ST12 Ge | rev-vdW-DF2 | theoretical largest spacing between adjacent energy levels near the Fermi level: 0.385 eV | theoretical ε(lowest unoccupied) − ε(highest occupied): 0.385 eV
(11-20)-oriented Ti2PdN surface in R-3m, film thickness 8.8 Å | r2SCAN | mean nearest-neighbor separation: 2.185 Å | film thickness t from the outermost nuclear positions: 7.329 Å | minimum atomic pair distance r_min: 1.933 Å
(11-20)-oriented Ni2CuAl4 surface in R-3m, film thickness 10.1 Å | r2SCAN | work function: 4.69 eV
BaHf4S8 in R-3m, neutral Hf vacancy (site 1 of 2), 26-atom cell | HSE06 (remark: doubtful) | density of electronic states g(E) within roughly 0.4 eV on either side of the Fermi level: 0.298 states/eV per atom